Ta$_2$AuAl (space group P4/mmm, No. 123) | DFT (PBEsol) (remark: doubtful) | intrinsic resistivity at 300 K: 19.5 μΩ·cm
NbCuRhAl (space group P4mm, No. 99) | DFT (PBEsol) | intrinsic resistivity at 300 K: 26.6 μΩ·cm
Ta2CoAl3 (space group R-3m), at 7.5 GPa | DFT (PBEsol) | intrinsic resistivity at 300 K: 31.7 μΩ·cm
TaMo4 (space group I4/mmm) | r2SCAN meta-GGA | intrinsic resistivity at 300 K: 5.0 μΩ·cm